DFT results

Within r2SCAN+rVV10, the reaction WF6 → WF5* + F* at a full inhibitor layer of acetic acid (bound by AcOH + OH* → C2H3O2* + H2O; 3.4 per nm²), less one molecule per cell, on amorphous SiO2 with 4.1×10¹⁴ OH/cm² (in-plane cell area 1.45 nm²) (remark: one patch of a glass that a learned potential made; the slab has a lower form) is found to have a Bader atomic charge of the Si atom taking part in the reaction, at the transition state of 3.33 e, a Bader atomic charge of the O atom taking part in the reaction, at the transition state of -1.41 e, a Bader atomic charge of the W atom taking part in the reaction, at the transition state of 3.46 e and a Bader atomic charge of the F atom taking part in the reaction, at the transition state of -0.84 e.

the gas-phase reaction Ni(MeCp)2 + HF → Ni(MeCp)F + MeCpH was studied in transition-state theory on ωB97M-V//PBE0-D3(BJ) (remark: not checked against measurements; the barrier from the reactants' complex may be much higher), where its base-10 logarithm of the per-molecule reaction rate in s⁻¹ at 200 °C and p(co-reactant) = 100 Pa equals -3.4, its base-10 logarithm of the per-molecule reaction rate in s⁻¹ at 300 °C and p(co-reactant) = 100 Pa equals -2.3 and its base-10 logarithm of the per-molecule reaction rate in s⁻¹ at 400 °C and p(co-reactant) = 100 Pa equals -1.5.

Cu(acac) adsorbed on Cu(111) (acac: acetylacetonate) was studied in RPBE//rev-vdW-DF2 (remark: the same calculation in rev-vdW-DF2 missed its lab check), where its E_f (vs. Cu(s), CH4(g), H2O(g), H2(g)) equals 6.77 eV.

Within DD-RSH-CAM, carbon replacing oxygen in ferroelectric LiTaO3 is found to have a nearest-neighbour distance dNN of C (neighbour: O), charge +4 of 1.27 Å, a C displacement from the ideal lattice site, charge state +4 of 1.62 Å, a nearest-neighbour distance dNN of C (neighbour: Ta), charge -2 of 1.89 Å and a C displacement from the ideal lattice site, charge state -2 of 0.13 Å.